At the transition-state theory on r2SCAN+rVV10 level, the reaction BH2* + H* → BH* + H2(g) (elimination from an adsorbed fragment; the group's H leaves with the other site's H, and its B atom bonds to that site) at two bonded surface atoms (Si-BH2 and Si-H) on otherwise H-covered Si(110) (1.25 nm² cell) (remark: not checked against measurements; an unconfirmed saddle) shows a log₁₀(k/s⁻¹) for barrier crossing at 400 °C of -0.1, a log₁₀(k/s⁻¹) for barrier crossing at 600 °C of 3.3, a log₁₀(k/s⁻¹) for barrier crossing at 800 °C of 5.4 and a log₁₀(k/s⁻¹) for barrier crossing at 1000 °C of 6.9.
According to transition-state theory on HSE06-D3(BJ)//r2SCAN+rVV10, the etch step (*O)3Ge(OH) + HF(g) + H2O(g) → (*O)3GeF + H2O(g) + H2O(g) (HF replacing OH, with H2O as the proton's relay; Ge in place of the reacting Si atom) on α-cristobalite SiO2(101) with 4.9 single silanols per nm² (1.63 nm² cell) (remark: r2SCAN+rVV10 missed its lab check on barriers; a lower path may exist; the products lie above the transition state) has a common logarithm of the rate coefficient in s⁻¹ for crossing the barrier from the adsorbed state at 25 °C of -1.3, a common logarithm of the rate coefficient in s⁻¹ for crossing the barrier from the adsorbed state at 250 °C of 4.4 and a common logarithm of the rate coefficient in s⁻¹ for crossing the barrier from the adsorbed state at 600 °C of 7.3.